DFT results

At the HSE level, Ag2PO4 (space group #70) shows a mean density of states in a window of roughly ±0.4 eV centred on E_F of 0.245 states/eV per atom.

At the BEEF-vdW level, Mn substituting for Cd (MnCd) (site 2 of 4) in Mg2Cd4S5Se (space group #8) (1 in every 12 substituted) (remark: doubtful: it includes the strain energy of another functional's geometry) shows a ΔE_sub of -0.04 eV.

At the SCAN level, YScGa2O6 (space group #147) (remark: doubtful: it includes the strain energy of another functional's geometry) shows a ΔE_f of -3.04 eV per atom.

At the r2SCAN+rVV10 level, the (100) surface of Hf6C3N2O (space group C2/m) (6.8 Å film) shows a surface energy per unit area of 2.36 J m-2.

At the GGA-PBEsol level, the (101) Ti4VGa3 surface (space group #140) (11.0 Å thick layer) shows a work function Φ of 3.94 eV.

According to HSE03, Al substituting for Sn (AlSn) (site 1 of 3) in ordered Sn0.3Ge0.6Si0.1 (space group #8) (1 in every 9 substituted) has a mean density of states in a window of roughly ±0.4 eV centred on E_F of 0.143 states/eV per atom.

At the PET-OMAD-S (machine-learned potential) level, the (010) WRh2 surface (space group #62) (6.5 Å thick layer) shows a surface energy per unit area of 2.66 J m-2.

According to r2SCAN+SOC, Ti substituting for Si (TiSi) in ditantalum silicide (space group #140) (1 in every 8 substituted) has a mean density of states in a window of roughly ±0.4 eV centred on E_F of 0.645 states/eV per atom.